- In4Al2AsSb5 (P3m1), +2% biaxial strain parallel to (0001), zero out-of-plane strain: PET-OMat-S (machine-learned potential) strain energy 8.140 meV per atom, average in-plane stress (tensile positive) 1.854 GPa
- Li2O (Fm-3m), uniaxial strain ε = +0.5% along [001]: DFT-r2SCAN strain energy 0.016 meV per atom, σ (uniaxial, tension positive) 0.866 GPa